Computed values

compound	symmetry	system	functional	result
hexagonal W5B21	P6_3/m	-	AM05	length of lattice vector a 8.953 Å; c 6.289 Å
monoclinic SrHI3O9	P2_1/c	structure relaxed at the r²SCAN level	r2SCANh	calculated bandgap 4.45 eV
1T-TiSe2	-	-	OFR2	enthalpy of formation -1.23 eV atom⁻¹
CuAs2O4	P42/mbc	-	PBEsol	spin magnetic moment of Cu 0.61 μ_B